Compound, Symmetry, Case, Functional, Remark, Square-wire resistivity at 295 K (5 nm wide) [μΩ cm], Square-wire resistivity at 295 K (10 nm wide) [μΩ cm], Square-wire resistivity at 295 K (20 nm wide) [μΩ cm]
Ni3Sn4, C2/m, "(100) top surface, current in that plane and perpendicular to [010], single crystal with fully diffuse surfaces", r²SCAN + a Boltzmann size-effect model, not checked against measurements; its bulk resistivity comes from a calculation that missed its lab check, 33.8, 24.4, 19.4